Computed values

Q: What does mBEEF give for a neutral nitrogen self-interstitial in Ti2V2C3N (space group No. 166) (32-atom cell)?
A: The density of states within about 0.4 eV of the Fermi level is 0.373 states/eV per atom.

Task: estimate the r2SCAN result for substitutional vanadium on the tantalum site in TaSi2 (space group No. 151) (1 in 9).
Answer: density of states within about 0.4 eV of the Fermi level 0.297 states/eV per atom

Q: What does HSE06 give for CoNiCuAl2 (space group No. 156)?
A: The density of states within about 0.4 eV of the Fermi level is 0.379 states/eV per atom.

Task: estimate the r2SCAN result for Ru substituting for In in Ni3In (space group Pm-3m) (1 in 8).
Answer: density of states within about 0.4 eV of the Fermi level 0.769 states/eV per atom, spin polarisation near the Fermi level -36.12 %, net spin moment of the cell 9.437 μB and largest spin moment on one atom 1.274 μB